compound & space group & system & theory & remark & result \\
\hline
Sr3IrO6 & P21/c & (010) surface, ending in O over O and SrO & r²SCAN & - & outward displacement of the outermost O atoms relative to the slab centre -0.45 Å \\
α-alumina & R$\bar{3}$c & (N$_{O}$–Zn$_{Al}$) defect complex & r²SCAN & N_O–Zn_Al(+4) may not be converged & E$_{b}$ ((N$_{O}$-Zn$_{Al}$) (q = +4) from N$_{O}$ (q = +3) + Zn$_{Al}$ (q = +1), energy released on pairing) 0.77 eV \\
Hf2Ge0.75Ni0.25 & I4/mcm & random alloy & r²SCAN & - & mixing energy 28.3 meV atom⁻¹; interaction parameter Ω 0.452 eV per shared site; net spin magnetization 0.00 Bohr magnetons per atom; density 12.47 g cm⁻³; relative volume deviation from Vegard's law 0.5 % \\
chalcopyrite copper indium sulfide & I$\bar{4}$2d & Mn$_{Cu}$ defect & r²SCAN with HSE06 band edges & further charges may be stable & number of unpaired electrons per defect of charge +1 5 \\
(0001) LaMgPt surface & P$\bar{6}$2m & top layer La$_{3}$Pt, then Mg$_{3}$Pt$_{2}$ & r²SCAN & - & work function φ 2.8 eV \\
(100) Cu$_{5}$Sn$_{2}$Te$_{7}$ surface & C2 & top layer Te, then Te and, on the other side, top layer Cu, then CuTe & r²SCAN+rVV10 & - & mean E$_{surf}$ 0.60 J/m^2; azimuthally averaged mean surface stress (tensile > 0) 0.9 N/m \\
titanite-type CaAlTaO$_{5}$ & - & H$_{i}$ defect, in the growth regime where the defect forms most readily & r²SCAN with HSE06 band edges & - & E$_{form}$ (E$_{F}$ at midgap) 0.37 eV \\
Li2Nd2Si3 & Cmcm & (010) surface, ending in half a plane of Nd over 2 Si & r²SCAN & - & work function φ 2.2 eV \\
KBi4F13 & I-4 & interstitial H, in the growth that favours it most & r²SCAN with HSE06 band edges & - & E$_{form}$ at the VBM (q = +1) -2.71 eV; E$_{form}$ at the VBM (q = 0) 2.70 eV; E$_{form}$ at the VBM (q = -1) 6.52 eV \\
(010) Ca$_{2}$Fe$_{3}$O$_{8}$ surface & P$\bar{1}$ & top layer O, then O and Fe & r²SCAN+U & - & surface energy γ 0.8 J/m^2 \\
TiO2 & I41/amd & N migration by the interstitial mechanism, anatase, charge +3 & r²SCAN & - & E$_{m}$ (3D) 1.64 eV \\
hexagonal BaTiO3 & P63/mmc & interstitial Ti & r²SCAN with HSE06 band edges & further charges may be stable; The perfect crystal gains by a distortion that a defect or a carrier set off in another calculation, so it is probably unstable at 0 K, and these numbers are for the undistorted form & spectral width of the emission at T = 300 K (h⁺ capture, initial q = +3) 0.51 eV \\
Ge0.619Ti0.381O2 & P42/mnm & random alloy & r²SCAN & - & E$_{form}$ -2.4 eV atom⁻¹ \\
pre-perovskite PbTiO3 & I4/m & F on O's site, site 8h at 0.26 0.55 0 & r²SCAN with HSE06 band edges & further charges may be stable & ε(+/0) − E$_{v}$ 2.93 eV; E$_{c}$ − ε(+/0) 0.58 eV \\
HfO$_{2}$ (hafnium oxide) & Pca2$_{1}$ & (Ti$_{Hf}$–v$_{Hf}$) defect complex & PBE0 & Ti_Hf–v_Hf(+2) can rearrange into a lower defect; the host may rearrange around Ti_Hf–v_Hf(+2); the host may rearrange around Ti_Hf–v_Hf(0); Ti_Hf–v_Hf can rearrange into a lower defect & ε(2+/0) − E$_{v}$ 0.90 eV \\
C$_{10}$Cl$_{8}$ (octachloronaphthalene) & P2$_{1}$/c & S$_{Cl}$ defect, at (0.47, 0.5, 0.16) on a 4e lattice site & r²SCAN+rVV10 with HSE06 band edges & - & number of unpaired electrons per defect of charge 0 1; number of unpaired electrons per defect of charge -1 0.00 \\